Calculations on Si on Ga's site with added H near the interface of Al2O3 on GaN(0001) (3.5 Å into the GaN from interface 1, the Ga face, (0001), of GaN against Al2O3) with HSE06 (remark: one site in one model; not checked against measurements) yield an Eb (positive = bound) vs. H_i at 5.1 Å depth in GaN, EF = E_CBM of GaN of 0.71 eV.